Simulation summary

Formula, Case, Method, Remark, "P_ind normal to the film (E = 1 MV/cm, softer sense) [μC/cm2]", Stored energy density at an out-of-plane field of 1 MV/cm in the softer direction [J/cm³]
4-formula-unit SrTiO3 perovskite supercell with 1 La substituted for Sr and 1 Al for Ti, "lowest arrangement found, (110) film at -2% biaxial strain, space group Pm, pseudocubic axes a ≤ b, single domain at 0 K and fixed strain", DFT-PBEsol, "the same calculation in r2SCAN+rVV10 missed its lab check; for one orientation of the dopants; the cell is polar, so this may be a frozen ferroelectric's response; its symmetry isn't settled; r2SCAN+rVV10 missed a lab check of how strain shifts anatase's soft mode; omits the quantum motion that keeps real SrTiO3 non-polar", 6.61, 3.16
anatase TiO2 with 1 Zr for Ti in 8 formula units, "(101) film at 0% biaxial strain, space group P-42m, the ideal anatase cell's axes, single domain at 0 K and fixed strain", r²SCAN+rVV10 with PBEsol's Born charges and ε∞, this method missed its lab check; r2SCAN+rVV10 missed a lab check of how strain shifts anatase's soft mode, 5.96, 2.87
rutile TiO2 with 2 Al for Ti and 1 O vacancy in 8 formula units, "lowest arrangement found, (101) film at -1% biaxial strain, space group P1, the ideal rutile cell's axes, single domain at 0 K and fixed strain", r²SCAN+rVV10 with PBEsol's Born charges and ε∞, this method missed its lab check; r2SCAN+rVV10 missed a lab check of how strain shifts anatase's soft mode; undoped rutile TiO2 comes out much too soft, 5.09, 2.53
rutile-phase TiO2 with 1 substitutional Ge on the Ti sublattice per 8-formula-unit supercell, "(110) film clamped to the lattice of SnO2, space group P1, the ideal rutile cell's axes a ≤ b, single domain at 0 K and fixed strain", DFT-PBEsol, "the same calculation in r2SCAN+rVV10 missed its lab check; for one orientation of the dopants; the cell is polar, so this may be a frozen ferroelectric's response; r2SCAN+rVV10 missed a lab check of how strain shifts anatase's soft mode; undoped rutile TiO2 comes out much too soft", 6.23, 3.23
rutile TiO2 with 1 Zr for Ti in 8 formula units, "(110) film clamped to the lattice of RuO2, space group P1, the ideal rutile cell's axes a ≤ b, single domain at 0 K and fixed strain", DFT-PBEsol, "the same calculation in r2SCAN+rVV10 missed its lab check; functionals give different space groups; for one orientation of the dopants; seems to include a switch that may be irreversible; the cell is polar, so this may be a frozen ferroelectric's response; r2SCAN+rVV10 missed a lab check of how strain shifts anatase's soft mode; undoped rutile TiO2 comes out much too soft", 34.00, 14.89
rutile TiO2 with 2 Sc for Ti and 1 O vacancy in 8 formula units, "lowest arrangement found, (110) film at +2% biaxial strain, space group Cm, the ideal rutile cell's axes a ≤ b, single domain at 0 K and fixed strain", DFT-PBEsol, "the same calculation in r2SCAN+rVV10 missed its lab check; functionals disagree on whether it's polar; for one orientation of the dopants; the cell is polar, so this may be a frozen ferroelectric's response; r2SCAN+rVV10 missed a lab check of how strain shifts anatase's soft mode; undoped rutile TiO2 comes out much too soft", 2.15, 1.10
"TiO2 (anatase, 8 f.u. cell, 1 Hf in place of Ti)", "(101) epilayer, in-plane biaxial strain 0%, space group P-42m, anatase prototype axes, monodomain, strain clamped, T = 0 K", DFT (LDA), the same calculation in r2SCAN+rVV10 missed its lab check; r2SCAN+rVV10 missed a lab check of how strain shifts anatase's soft mode, 4.82, 2.38
rutile TiO2 with 2 Al for Ti and 1 O vacancy in 16 formula units, "lowest arrangement found, (101) film strained 50% of the way to the lattice of SnO2, space group P1, the ideal rutile cell's axes, single domain at 0 K and fixed strain", DFT-PBEsol, "the same calculation in r2SCAN+rVV10 missed its lab check; the rutile cell can't hold a distortion that may lower it; for one orientation of the dopants; seems to include a switch that may be irreversible; the cell is polar, so this may be a frozen ferroelectric's response; r2SCAN+rVV10 missed a lab check of how strain shifts anatase's soft mode; undoped rutile TiO2 comes out much too soft", 33.20, 4.84
perovskite polymorph of BaTiO3, "epitaxial (001) film at 0% misfit strain, R3m symmetry, apc ≤ bpc, single-domain state at 0 K, strain held fixed", DFT (LDA), "the same calculation in r2SCAN+rVV10 missed its lab check; seems to include a switch that may be irreversible; the cell is polar, so this may be a frozen ferroelectric's response; r2SCAN+rVV10 missed a lab check of how strain shifts anatase's soft mode", 40.14, 2.61
rutile TiO2 with 1 Al for Ti and 1 F for O in 8 formula units, "lowest arrangement found, (001) film at 0% biaxial strain, space group Cm, the ideal rutile cell's axes a ≤ b, single domain at 0 K and fixed strain", DFT (LDA), the same calculation in r2SCAN+rVV10 missed its lab check; r2SCAN+rVV10 missed a lab check of how strain shifts anatase's soft mode; undoped rutile TiO2 comes out much too soft, 9.83, 4.83
4-formula-unit SrTiO3 perovskite supercell with 1 Ba substituted for Sr, "(001) film at -3% biaxial strain, space group Cmm2, pseudocubic axes a ≤ b, single domain at 0 K and fixed strain", r²SCAN+rVV10 with PBEsol's Born charges and ε∞, "this method missed its lab check; for one orientation of the dopants; the cell is polar, so this may be a frozen ferroelectric's response; r2SCAN+rVV10 missed a lab check of how strain shifts anatase's soft mode; omits the quantum motion that keeps real SrTiO3 non-polar", 2.99, 1.52
perovskite polymorph of KTaO3, "epitaxial (001) film at -1% misfit strain, P4mm symmetry, apc ≤ bpc, single-domain state at 0 K, strain held fixed", r²SCAN+rVV10 with PBEsol's Born charges and ε∞, "this method missed its lab check; functionals disagree on how polar it is; seems to include a switch that may be irreversible; the cell is polar, so this may be a frozen ferroelectric's response; r2SCAN+rVV10 missed a lab check of how strain shifts anatase's soft mode; the soft mode is very sensitive to the pseudopotentials", 30.47, 3.82
rutile TiO2 supercell (8 formula units) containing 1 interstitial H plus 1 Al substituting for Ti, "coherent (101) epitaxy on IrO2, most stable of the configurations tested, P1, ideal rutile setting, single-domain state at 0 K, strain held fixed", r²SCAN+rVV10 with PBEsol's Born charges and ε∞, "this method missed its lab check; for one orientation of the dopants; the cell is polar, so this may be a frozen ferroelectric's response; r2SCAN+rVV10 missed a lab check of how strain shifts anatase's soft mode; undoped rutile TiO2 comes out much too soft", 12.23, 6.02
rutile TiO2, "(101) film at +0.5% biaxial strain, space group P1, the ideal rutile cell's axes, single domain at 0 K and fixed strain", DFT-PBEsol, the same calculation in r2SCAN+rVV10 missed its lab check; its symmetry isn't settled; r2SCAN+rVV10 missed a lab check of how strain shifts anatase's soft mode; undoped rutile TiO2 comes out much too soft, 34.15, 11.09
rutile TiO2 with 1 Al for Ti and 1 interstitial H in 8 formula units, "lowest arrangement found, (101) film clamped to the lattice of RuO2, space group P1, the ideal rutile cell's axes, single domain at 0 K and fixed strain", DFT (LDA), the same calculation in r2SCAN+rVV10 missed its lab check; for one orientation of the dopants; r2SCAN+rVV10 missed a lab check of how strain shifts anatase's soft mode; undoped rutile TiO2 comes out much too soft, 9.88, 4.85
perovskite polymorph of SrTiO3, "(111) film at -0.5% biaxial strain, space group P1, pseudocubic axes a ≤ b ≤ c, single domain at 0 K and fixed strain", DFT-PBEsol, "the same calculation in r2SCAN+rVV10 missed its lab check; functionals disagree on whether it's polar; seems to include a switch that may be irreversible; the cell is polar, so this may be a frozen ferroelectric's response; its symmetry isn't settled; r2SCAN+rVV10 missed a lab check of how strain shifts anatase's soft mode; omits the quantum motion that keeps real SrTiO3 non-polar", 35.40, 5.73